With r2SCAN with HSE06 band edges, we obtain for interstitial O in YVO4 (I41/amd) (in the growth that favours it most) a formation energy with Fermi level in mid gap of 2.48 eV.

Calculations on Bi vacancy in Cs5BiMo4O16 (C2/c) (in the growth that favours it most) with r2SCAN with HSE06 band edges (remark: further charges may be stable) yield a formation energy with Fermi level in mid gap of 2.67 eV.

Calculations on Ca on Ga's site in CaGa2Se4 (Fddd) (site 32h at 0.08 0.3 0.25, in the growth that favours it most) with r2SCAN with HSE06 band edges (remark: further charges may be stable) yield a formation energy with Fermi level in mid gap of 1.24 eV.

Calculations on In-site Sn in chalcopyrite AgInSe₂ (defect formation energy minimized over growth conditions) with r2SCAN+rVV10 with HSE06 band edges (remark: further charges may be stable) yield a formation energy with Fermi level in mid gap of 0.18 eV.

Calculations on Tb on Mg's site in MgGa2SnAs4 (I-42m) (in the growth that favours it most) with r2SCAN+rVV10 with HSE06 band edges yield a formation energy with Fermi level in mid gap of 1.99 eV.

Calculations on Sr vacancy in Sr3BN3 (P4/mmm) (site 2h at 0.5 0.5 0.29, in the growth that favours it most) with r2SCAN with HSE06 band edges yield a formation energy with Fermi level in mid gap of 2.03 eV.

With r2SCAN with HSE06 band edges, we obtain for Sr-site Er in triclinic SrGeO₃ (P1̄) (2i site, fractional coordinates 0.42, 0.85, 0.34, growth regime where this defect forms most readily) a formation energy with Fermi level in mid gap of -0.32 eV.

Calculations on the Ba self-interstitial in trigonal BaMg₂P₂ (P3̄m1) (defect formation energy minimized over growth conditions) with r2SCAN+rVV10 with HSE06 band edges (remark: further charges may be stable) yield a formation energy with Fermi level in mid gap of 2.05 eV.

Calculations on Se-site N in orthorhombic Cu₃PSe₂S₂ (Pmn2₁) (Wyck. 2a, frac. coords. 0 0.14 0.61, most defect-favoring growth limit) with r2SCAN with HSE06 band edges yield a formation energy with Fermi level in mid gap of 1.40 eV.

Calculations on Li on Cd's site in MgCdO2 (Cm) (site 2a at 0.75 0 0.23, in the growth that favours it most) with r2SCAN with HSE06 band edges yield a formation energy with Fermi level in mid gap of 1.30 eV.

With r2SCAN+rVV10 with HSE06 band edges, we obtain for interstitial Bi in La3Cu3Bi4 (I-43d) (in the growth that favours it most) a formation energy with Fermi level in mid gap of 3.85 eV.

With r2SCAN with HSE06 band edges, we obtain for Ba-site Nd in trigonal BaMg₅As₄ (P3̄m1) (defect formation energy minimized over growth conditions) a formation energy with Fermi level in mid gap of -0.14 eV.

With r2SCAN+rVV10 with HSE06 band edges, we obtain for Cd-site Li in orthorhombic ordered Mg₀.₂₅Cd₀.₇₅Te (Amm2) (Wyck. 4e, frac. coords 0.5 0.25 0.25, defect's lowest-energy growth limit) a formation energy with Fermi level in mid gap of 0.22 eV.

With r2SCAN with HSE06 band edges, we obtain for a Ba-site vacancy in triclinic BaSi₇P₁₀ (P1) (defect formation energy minimized over growth conditions) a formation energy with Fermi level in mid gap of 2.11 eV.

Calculations on a Pb-site vacancy in orthorhombic perovskite PbZrO₃ (Pbam) (4h site at (0.19, 0.12, 0.5), under the most favorable growth conditions for the defect) with r2SCAN with HSE06 band edges (remark: further charges may be stable; The perfect crystal gains by a distortion that a defect or a carrier set off in another calculation, so it is probably unstable at 0 K, and these numbers are for the undistorted form) yield a formation energy with Fermi level in mid gap of 0.04 eV.

Calculations on a Zn-on-Al antisite defect in cubic ZnAl₂S₄ (Fd3̄m) (defect formation energy minimized over growth conditions) with r2SCAN with HSE06 band edges (remark: further charges may be stable) yield a formation energy with Fermi level in mid gap of 0.73 eV.

With r2SCAN with HSE06 band edges, we obtain for S-site F in trigonal ordered Mg₀.₅Hg₀.₅S (P3m1) (Wyckoff position 1b at (1/3, 2/3, 0.1), growth conditions that minimize the defect formation energy) a formation energy with Fermi level in mid gap of 1.25 eV.

Calculations on an O-site vacancy in BaWO₄-II (Wyck. 4e, frac. coords 0.22 0.73 0.55, defect's lowest-energy growth limit) with r2SCAN with HSE06 band edges (remark: further charges may be stable) yield a formation energy with Fermi level in mid gap of -0.31 eV.

With r2SCAN with HSE06 band edges, we obtain for interstitial H in Ca3Ge4 (P63/m) (in the growth that favours it most) (remark: further charges may be stable) a formation energy with Fermi level in mid gap of 0.98 eV.

With r2SCAN with HSE06 band edges, we obtain for As-site C in CuPt-ordered GaAs₀.₅P₀.₅ (defect formation energy minimized over growth conditions) a formation energy with Fermi level in mid gap of 1.14 eV.

With r2SCAN+rVV10 with HSE06 band edges, we obtain for N-site P in triclinic C₁₇H₁₆N₂ (P1̄) (2i site at (0.17, 0.87, 0.19), in equilibrium with the host's decomposition products) a formation energy with Fermi level in mid gap of 1.11 eV.

Calculations on As-site Se in rhombohedral CaGa₂As₂ (R3̄m) (defect formation energy minimized over growth conditions) with r2SCAN with HSE06 band edges yield a formation energy with Fermi level in mid gap of 1.94 eV.

With r2SCAN with HSE06 band edges, we obtain for a Tl-site vacancy in trigonal TlPt₂Se₃ (P3̄m1) (defect formation energy minimized over growth conditions) a formation energy with Fermi level in mid gap of -0.04 eV.

With r2SCAN+rVV10 with HSE06 band edges, we obtain for S-site Cl in β-GaS (defect formation energy minimized over growth conditions) a formation energy with Fermi level in mid gap of 1.08 eV.

With r2SCAN with HSE06 band edges, we obtain for Cu-site Sm in orthorhombic KCuZrSe₃ (Cmcm) (defect formation energy minimized over growth conditions) (remark: further charges may be stable) a formation energy with Fermi level in mid gap of 2.43 eV.

Calculations on a S-site vacancy in chalcopyrite CuGaS₂ (defect formation energy minimized over growth conditions) with r2SCAN with HSE06 band edges yield a formation energy with Fermi level in mid gap of 1.60 eV.

Calculations on a Hg-on-Al antisite defect in defect chalcopyrite HgAl₂Se₄ (I4̄) (2b position, fractional coordinates 0, 0, 0.5, optimal growth conditions for forming the defect) with r2SCAN with HSE06 band edges (remark: further charges may be stable) yield a formation energy with Fermi level in mid gap of 0.68 eV.

Calculations on Se-site As in monoclinic Ga₂Se₃ (Wyck. 4a, frac. coords. 0.16 0.08 0.38, most defect-favoring growth limit) with r2SCAN with HSE06 band edges (remark: further charges may be stable) yield a formation energy with Fermi level in mid gap of 0.55 eV.

Calculations on O-site Cl in cubic ordered Sr₀.₂₅Ca₀.₇₅O (Pm3̄m) (1b position, fractional coordinates 0.5, 0.5, 0.5, optimal growth conditions for forming the defect) with r2SCAN with HSE06 band edges yield a formation energy with Fermi level in mid gap of 0.31 eV.

With r2SCAN with HSE06 band edges, we obtain for Na on Ca's site in Li2CaGeO4 (I-42m) (in the growth that favours it most) (remark: further charges may be stable) a formation energy with Fermi level in mid gap of -0.33 eV.

With r2SCAN with HSE06 band edges, we obtain for Si on Ga's site in Ga3AlO6 (R-3) (site 6c at 0 0 0.07, in the growth that favours it most) a formation energy with Fermi level in mid gap of -0.22 eV.

Calculations on N-site C in tetragonal Ca₂ZnN₂ (I4/mmm) (defect formation energy minimized over growth conditions) with r2SCAN with HSE06 band edges yield a formation energy with Fermi level in mid gap of 2.70 eV.